Co<sub>6</sub>NiRh (P-6m2) was studied in r2SCAN, where its volume equals 11 Å³ per atom.
Within r2SCAN, Ca<sub>2</sub>Fe<sub>2</sub>IrO<sub>8</sub> (C2) is found to have a density of 5.27 g/cm³, an energy above competing phases of 40 meV/atom and a cohesive energy of 5.26 eV/atom.
Within HSEsol, Mg2SiSe4 (I-42m) is found to have a calculated least direct gap of 3.89 eV, a density of 3.53 g/cm³ and an energy above competing phases of 55 meV/atom.
Within r²SCAN+U, NaCr<sub>2</sub>F<sub>6</sub> (P-1) (remark: the magnetic order is undecided) is found to have a largest atomic moment of 3.08 μB, a magnetisation of 0.63 T and a lead of parallel spins over the best other order of 1 meV per magnetic atom.
C11b HfPd<sub>2</sub> was studied in r2SCAN, where its formation energy equals -0.8 eV per atom.
Within r2SCAN, WIr3 (Pm-3m) is found to have a formation energy of -0.3 eV per atom.
Fe<sub>3</sub>VO<sub>6</sub> (R3) was studied in r²SCAN+U, where its net magnetic moment equals 0.3 μB per atom.
LiBO<sub>2</sub> (lithium metaborate) (P2<sub>1</sub>/c) was studied in r2SCAN, where its density equals 2.23 g/cm³, its energy above competing phases equals 6 meV/atom and its cohesive energy equals 5.88 eV/atom. When it is measured, the density is 2.223 g/cm³ (298 K).
Within r²SCAN+D4, Zr<sub>2</sub>TiO<sub>3</sub>S<sub>3</sub> (P31m) is found to have a calculated band gap of 1.4 eV.
Within r2SCAN, U<sub>3</sub>O<sub>6</sub>F (P2<sub>1</sub>/m) is found to have a volume of 12 Å³ per atom.
Within r²SCAN+U, PbTiF<sub>6</sub> (Fm-3m) is found to have a net magnetic moment of 0.0 μB per atom.
Within HSEsol, KAuS<sub>2</sub> (C2/m) is found to have a formation energy of -0.6 eV per atom.
HfZrI<sub>4</sub> (P2<sub>1</sub>/m) was studied in HSE06, where its formation energy equals -0.9 eV per atom.
Within HSE06, Cs<sub>3</sub>KCl<sub>4</sub> (P4/mmm) is found to have a calculated band gap of 5.8 eV.
ordered ReO3-type FeZrF<sub>6</sub> was studied in r2SCAN, where its density equals 3.22 g/cm³, its energy above competing phases equals 27 meV/atom and its cohesive energy equals 5.34 eV/atom.
Within r²SCAN+rVV10, Cs<sub>2</sub>InGaBr<sub>6</sub> (Fm-3m) is found to have a density of 4.45 g/cm³ and a cohesive energy of 3.00 eV/atom.
Within G₀W₀@r²SCAN, rhombohedral Ba2AsBr (R-3m, #166) is found to have a calculated excess of the least direct gap over the band gap by G0W0, before the exciton of 0.00 eV.
Within r2SCAN, PdAu<sub>2</sub>Bi<sub>3</sub> (P6<sub>3</sub>mc) is found to have a shear modulus of 16 GPa and a Young's modulus of 44 GPa.
Within r2SCAN, ScTaIr4Si2 (Amm2) is found to have a density of 14.60 g/cm³, a cohesive energy of 7.07 eV/atom and a states at Fermi level of 0.567 per eV per atom.
Within r²SCAN+U, Sr<sub>4</sub>Fe<sub>3</sub>SnO<sub>12</sub> (R-3) is found to have a net magnetic moment of 0.6 μB per atom.
Li3MnAs2 (Ibam) was studied in PBE, where its calculated band gap equals 0.0 eV.
Within r2SCAN, Rb<sub>2</sub>TlSbCl<sub>6</sub> (Fm-3m) is found to have a formation energy of -1.5 eV per atom.
YbMgS<sub>2</sub> (R-3m) was studied in r2SCAN, where its calculated band gap equals 0.0 eV.
EuTl<sub>3</sub> (P6<sub>3</sub>/mmc) was studied in r2SCAN, where its net magnetic moment equals 0.0 μB per atom.